Simulation summary

hexagonal Pt₃Mn (space group P6₃/mmc, no. 194) / PBEsol / density of states within about 0.4 eV of the Fermi level: 1.016 states/eV per atom / spin polarisation near the Fermi level: 29.66 % / largest spin moment on one atom: 3.753 μB [lab value: Pt3Mn (Cu3Au type, Pm-3m): ordered moment 3.64 μB (for Mn)]
cubic AlCoIrMn (space group F4̄3m, no. 216) / r2SCAN / elastic constant C12: 157.1 GPa / elastic constant C44: 150.6 GPa / largest spin moment on one atom: 3.215 μB / Poisson's ratio (Hill average): 0.270 / longitudinal speed of sound in a polycrystal: 5.681 km/s / transverse speed of sound in a polycrystal: 3.189 km/s